With transition-state theory on optB88-vdW//r²SCAN+rVV10, we obtain for Mo(CO)6 adsorbed on a full inhibitor layer of iodoethane (bound by EtI → C2H4* + I* + ½ H2; 2.7 per nm²), less one molecule per cell, on clean W(110) surface (A = 1.48 nm², P = 10 Pa) (remark: not checked against measurements; the reference layer relaxed to a lower form; with estimated vibrations) a log₁₀ of the equilibrium fractional surface coverage of the undissociated molecule at 250 °C, reactions excluded of -8.7.

With transition-state theory on PBE0-D3(BJ), we obtain for the gas-phase reaction ZnH(NEtMe) → ZnH2 + MeN=CHMe (remark: not checked against measurements) a log10(k∞/s⁻¹) at 200 °C of -4.7, a log10(k∞/s⁻¹) at 300 °C of -1.5 and a log10(k∞/s⁻¹) at 400 °C of 0.8.

Calculations on Mo3Pd2N [P4132] (r2SCAN lattice parameters and atomic positions) with HSE06 yield a ballistic conductance per unit area across the (001) plane of 0.150 ×10¹⁵ S/m², a ballistic conductance per unit area across the (110) plane of 0.138 ×10¹⁵ S/m² and a ballistic conductance per unit area across the (111) plane of 0.142 ×10¹⁵ S/m².

Calculations on the (V_O + C_Si) complex in α-quartz SiO2 [P3221] (charge +2, C1 symmetry, local vibrational mode: the 2nd highest of 2 found about its light atoms) with r2SCAN (remark: its lab check passed, but had no case like this; further local modes may be missing) yield a ¹²C→¹³C isotope shift of the harmonic frequency for the defect's C atom of -38.8 cm⁻¹.

With ωB97M-V//ωB97X-D3(BJ), we obtain for formation of a rearranged Hf(O)H⁺ ion via e⁻ + Hf(O)H2 → Hf(O)H⁺ + H + 2e⁻ in the gas phase (remark: not checked against measurements) a reaction threshold energy from thermochemistry at 0 K of 10.38 eV.

Calculations on a surface Si atom (bonded to 4 Co and 2 Si, and to C of the adsorbate; 1.0 Å below the adsorbate-free surface's top heavy atom) beside reacted CF (split into C (on Si) and F (on Si)) on bare CoSi2(111) slab whose topmost trilayer is Si–Co–Si (surface coverage 0.91 nm⁻²) with PBEsol ΔSCF on r²SCAN+rVV10 geometries (remark: its lab check passed, but had no case like this; other products may be lower) yield a Si 2p3/2 core-level binding energy relative to E_F (calibrated against one experimental peak) of 99.85 eV and a Si 2p3/2 BE shift from the substrate signal of 0.27 eV.

With r²SCAN with a full core hole, we obtain for an O atom (neighbours Ga at 1.84 Å (which has 3 O), In at 2.12 Å (5 O), In at 2.13 Å (6 O); 2.94 Å from the defect) at an O vacancy (charge 0; the missing O was bonded to 2 Ga and 1 Zn; nearest metals Zn at 1.3 Å, Ga at 1.6 Å, Ga at 1.7 Å, Ga at 3.5 Å and In at 3.8 Å) in a-InGaZnO4 (low density, 4.75 g/cc) (remark: such values missed their lab check; a learned potential made the glass) an O K-edge NEXAFS onset shift referenced to the same atom without the defect of -0.38 eV and an O K-edge XAS centroid shift vs. the same atom in the defect-free structure of 0.16 eV.

Calculations on the band of the rock of CH3 bonded to C (mixed with the N-C stretch of CH2 bonded to C and N; the 2nd highest in wavenumber of 3 such; 3 modes per cell) at the reacting site after the step O-H* + Hf(NEtMe)4 → O-Hf(NEtMe)3* + HNEtMe on Si(100)-(2×1) with 0.5 ML OH and 0.5 ML H (one of each on every dimer, OH all on one side of the row) (cell area 1.2 nm²) with PBEsol (remark: not checked against measurements; the product may have lower forms; rough, from few k-points) yield an in-plane IR intensity per cell (x + y) of 170 km/mol.

Calculations on the transition state of the gas-phase silylation Ir(acac)(CO)2 + SiH2Cl2 → Ir(SiHCl2)(CO)2 + Hacac (singlet path, step 2 of 2; Hacac: acetylacetone (enol), acac: acetylacetonate) with ωB97X-D3(BJ) yield an Ir–O distance (bond broken in the reaction) of 2.02 Å, a Mayer bond order of the reaction's scissile Ir–O bond of 0.52, a H–Si distance (bond broken in the reaction) of 2.75 Å, a Mayer bond order of the reaction's scissile H–Si bond of 0.05, a r(Ir–Si) for the bond made in the reaction of 2.36 Å and an iridium-silicon bond order from Mayer analysis for the bond that the reaction forms of 0.88.

Calculations on an O atom (bonded to 2 In and 1 Ga; 3.86 Å from the defect) at interstitial H (charge +1; as a hydroxyl; nearest metals In at 2.7 Å, In at 2.7 Å, Ga at 2.8 Å, In at 2.8 Å and In at 2.9 Å) in amorphous ternary oxide containing indium and gallium in a mole ratio of 1 to 1 with r2SCAN (remark: such values missed their lab check; a learned potential made the glass; includes a lasting rearrangement of the glass) yield a nuclear quadrupole coupling constant C_Q of ¹⁷O of 4.84 MHz and a η (EFG) of 0.77.

Calculations on a Cl atom (bonded to Al and 2 Ru of the surface; one of 2 alike) of reacted SOCl2 (split into OS (on Al and Ru) and 2 × Cl (on Al and Ru)) on bare RuAl(110) (coverage 1.00 per nm²) with RPBE ΔSCF on r²SCAN+rVV10 geometries (remark: its lab check passed, but had no case like this; other products may be lower) yield a Cl 2p3/2 core-level binding energy relative to E_F (calibrated against one experimental peak) of 198.88 eV.

Calculations on oxygen vacancy near the a-ZrO2/a-Al2O3 interface (0.6 Å from interface 2 in a-ZrO2, coordinated by 1 Al and 3 Zr) with TASK (remark: one site in one model; a metastable level in HSE06; a nearby site is lower; a lower state of another sort isn't counted; a lower structure may be missing; the same calculation in HSE06 missed its lab check) yield an ε(+2/+1) − E_VBM, a-ZrO2 of 2.99 eV.

With r²SCAN-D4/SMD//B3LYP-D4, we obtain for the aqueous reaction of water with the GaAs model cluster Ga(OH)2(H2O)-AsH2 that breaks the Ga–As bond (hydrolysis in pure water, 3 additional explicit water molecules) (remark: this method missed its lab check; includes the metal's uptake of water; the metal may hold too few waters) a relative Gibbs energy of the pre-reactive complex (25 °C, separated reactants as zero) of -11.3 kJ mol⁻¹, a TS1 Gibbs energy minus the sum of the isolated reactant Gibbs energies (H transfer, T = 25 °C) of 51.8 kJ mol⁻¹, a free energy ΔG of the uncleaved intermediate (no group other than water added to the metal) measured from the separate reactants at 25 °C of 25.0 kJ mol⁻¹ and a G(product complex) − G(separated reactants) at 25 °C of -6.5 kJ mol⁻¹.

Calculations on the surface dissociation step TiH(NH2)F* + * → Ti(NH2)F* + H* on N/Ti-terminated TiN(100) with rev-vdW-DF2 (remark: this method puts whole depositions too far uphill) yield a reaction energy with each species adsorbed separately of 0.82 eV.

With ωB97M-V//ωB97X-D3(BJ), we obtain for the gas-phase dissociative ionization e⁻ + InMe(hfac) → InMe⁺ + hfac + 2 e⁻ (hfac: hexafluoroacetylacetonato) (remark: not checked against measurements) a reaction threshold energy from thermochemistry at 0 K of 10.11 eV.

With PBE0-D3(BJ)//ωB97X-D3(BJ), we obtain for H-atom loss on electron ionization of gaseous SnH2I (products: SnHI⁺ + H + 2 e⁻) (remark: not checked against measurements) a reaction threshold energy from thermochemistry at 0 K of 10.20 eV.

With r²SCAN on r²SCAN+rVV10 geometries, we obtain for a free-standing (010) film of 6 cation layers cut from monoclinic (P21/c) HfO2 (with 1 NH3 taken up on each face per 26 Å² cell) (remark: not checked against measurements) a specific surface energy (mean of both faces, relative to the crystal and free NH3 at 0 K) of 1.07 J/m², an energy with respect to the bulk monoclinic (P21/c) phase and isolated NH3 at 0 K of 293.7 meV per cation and an adsorption energy per NH3 relative to the bare film (negative if favorable) of -0.809 eV.

Calculations on the (21-31) twin interface in Re (hcp) with PBEsol (remark: the same calculation in r2SCAN missed its lab check) yield a GBE (grain boundary energy) of 1.842 J/m².

Calculations on a free-standing (-111) slab of monoclinic (P21/c) ZrO2 with 6 cation layers (2 Zr of the outermost cation layer replaced by Gd, with 1 O vacancy, per 44 Å² cell, no adsorbates) with r²SCAN+rVV10 (remark: not checked against measurements; the k-mesh can miss a band edge; 4f levels left out) yield an ionization potential (IP) at the face nearest the dopants of 5.77 eV, an ionization energy (IE) on the side opposite the dopants of 6.85 eV, a depth of the conduction band minimum below the vacuum level of the face near the dopants of 1.88 eV, an electron affinity χ on the far side of the film of 2.96 eV and a calculated electronic band gap (counting any surface states) of 3.89 eV.

Calculations on Au4 cluster on Ru(0001) (most stable three-dimensional or standing geometry) with r²SCAN+rVV10 (remark: the program warned about an electronic state) yield a minimum Au-Au interatomic distance in the cluster of 2.69 Å, a shortest distance to a surface Ru atom of 2.63 Å, a Q_Bader of the cluster of -0.72 e, a cluster net spin magnetic moment from Hirshfeld analysis of 0.0 μB and a cluster adhesion energy referenced to the unrelaxed gas-phase cluster in its supported shape (positive means bound) of 9.22 eV.

With rev-vdW-DF2//r²SCAN+rVV10, we obtain for MoO2Cl2 adsorbed on a full inhibitor layer of 2,2,6,6-tetramethyl-3,5-heptanedione (enol) (bound by Hthd + NH2* → C11H19O2* + NH3; 1.7 per nm²), less one molecule per cell, on amorphous Si3N4 surface with 4.3 NH2 nm⁻² and 4.3 NH nm⁻² (1.16 nm² supercell) (remark: not checked against measurements; one patch of a glass that a learned potential made; the reference layer relaxed to a lower form; the slab has a lower form) a molecular adsorption energy, E(surface + molecule) − E(surface) − E(molecule) of -0.92 eV.

Calculations on gaseous SiH2Et2 (name: diethylsilane) with ωB97X-D3(BJ) yield a central atom–ligand distance d(Si–H) of 1.493 Å, a central atom–ligand distance d(Si–C) of 1.876 Å, an angle between two Si–C bonds of 111 °, a C-Si-H bond angle of 109 ° and an angle between two Si–H bonds of 108 °.

With HISS, we obtain for an Ag_Ti center in rutile (TiO2) (μ_tot(q = -1) = 0 μB, μ_tot(q = -2) = 1 μB, q = -2 in a metastable atomic configuration) (remark: the spin is unsure; depends on the cell's size; this method missed its lab check) a (−2/−1) level relative to the valence band maximum of 1.48 eV and a (−2/−1) level's depth below the conduction band minimum of 2.67 eV.

With LDA, we obtain for Be-substituted polar orthorhombic Hf0.5Zr0.5O2 with Be on 3.12% of cation sites and 1.56% of the O sites vacant to compensate it (single-domain (001) epitaxial film at +2% in-plane biaxial strain, single Zr16Hf15BeO63 SQS, 1 ∥ long axis, 3 ∥ polarization defined relative to the fluorite phase) (remark: not checked against measurements) a d33,eff of a clamped film along the film normal of -5.79 pm/V.

With DD-r²SCAN, we obtain for a W_Hf center in HfZrO4 [Pc] (spin magnetic moments of 0 and 1 μB in charge states +2 and +1, respectively) (remark: such values missed their lab check) a relaxation energy in charge state +2, from the equilibrium geometry of charge state +1 of 1.00 eV, a dimensionless Huang–Rhys coupling constant S for the defect relaxing in charge state +2 from its charge +1 geometry of 20, a ħω_eff, charge state q = +2, along the +2/+1 configuration coordinate of 42 meV, a relaxation energy in charge state +1, from the equilibrium geometry of charge state +2 of 1.00 eV, a dimensionless Huang–Rhys coupling constant S for the defect relaxing in charge state +1 from its charge +2 geometry of 21 and a ħω_eff, charge state q = +1, along the +2/+1 configuration coordinate of 41 meV.

With rev-vdW-DF2, we obtain for CH2OH* on N(CH3)2-precovered Mo(110), 4.5 N(CH3)2 nm⁻² (surface cell area 1.12 nm²) (remark: this method missed its lab check on clean surfaces; the layer rearranges into a higher form than its reference, and a lower one may exist) a ΔE_form with CH4, H2O and H2 gases as the energy reference of 1.15 eV and a weakening of adsorption relative to the clean surface (positive if weaker) of 0.67 eV.

Calculations on the reaction of the HF2⁻ anion with AlF2(H2O)–OAl(OH)2(H2O) (model compound for Al2O3) that cleaves the Al–O linkage in water (explicit solvation by 3 further H2O, 1 mol dm⁻³ etchant, mechanism in which the metal first coordinates the new ligand) with ωB97M-V/C-PCM//B3LYP-D4 (remark: this method missed its lab check; the change with temperature is unreliable; the metal has fewer neighbors than in many solids, so may react far more easily than its film; the metal may hold too few waters; ωB97M-V's barriers on metals are below measured ones; forms with a further bridge, which can be much lower, were left out) yield a log10 of the Eyring rate constant per bond (s⁻¹) at 80 °C and 1 M etchant of 9.0.

With rev-vdW-DF2, we obtain for Al(C2H5)Br2* on Al/Sc-terminated Al3Sc(111) (remark: this method missed its lab check; some starts fell apart, so it may be short-lived) an energy of adsorption (negative = exothermic) of -2.05 eV and a formation energy (reference phases: Al(s), HBr(g), CH4(g), H2(g)) of -2.79 eV.

With PBEsol + dilute-defect thermodynamics, we obtain for a Mo_Al center in Al5Mo [R-3c] (multiplicity-12 lattice site with local symmetry 3.) (remark: not checked against measurements) an effective defect formation energy E_f,eff from the local Arrhenius slope of concentration at 300 °C, stoichiometric compound of 2.21 eV, an E_f^eff (300 °C, 0.2 at.% excess Al) of 3.11 eV and an E_f^eff (300 °C, 0.2 at.% excess Mo) of 0.00 eV.

With HSE06, we obtain for V_O–2H complex near the interface of a-HfO2 on a-InGaZn4O7 (1.0 Å from interface 1 on the amorphous HfO2 side) (remark: one site in one model; a metastable level; this method missed its lab check) an ε(+1/0) − E_VBM, a-InGaZn4O7 of 1.19 eV.

Calculations on TiCr2 [Fd-3m] (r2SCAN lattice parameters and atomic positions) with LAK + Boltzmann transport with a constant relaxation time (remark: the same calculation in r2SCAN missed its lab check on Hall coefficients for a constant mean free path; the mean Hall coefficient's sign depends on the scattering that is assumed) yield a low-field Hall coefficient R_0 at T = 295 K of 0.556 ×10⁻¹⁰ m³/C.

Calculations on a lone silver (Ag) atom on free-standing monolayer h-BN with a six-atom vacancy cluster forming one ring with RPBE on r²SCAN+rVV10 geometries (remark: the same calculation in r2SCAN+rVV10 missed its lab check) yield a binding energy at the most stable site, relative to the free atom (positive = bound) of 2.50 eV and a relative energy of the deepest site (zero: adatom on pristine sheet) of -2.72 eV.